DFT results

| Crystal | Functional | Remark | E_diss at 0 K [eV] |
|---|---|---|---|
| gas-phase reaction Zr(CF₃)Cl₃⁻ → ZrCl₃⁻ + CF₃ | ωB97M-V//ωB97X-D3(BJ) | not checked against measurements; a ground state's spin is unsure | 3.51 |